Calculated properties

formula & symmetry & system & method & remark & formation energy [eV] \\
\hline
Ti2IrRh9 & P4/mmm & neutral Ir vacancy, 48-atom cell, from the pure elements & r2SCAN+SOC & doubtful: it includes the strain energy of another functional's geometry & 1.5 \\